{"formula": "HfSi4C4Sn", "sg": "Cm", "case": "+1.5% biaxial strain in the (001) plane", "xc": "PBEsol", "atomic volume [A^3/atom]": 13.9}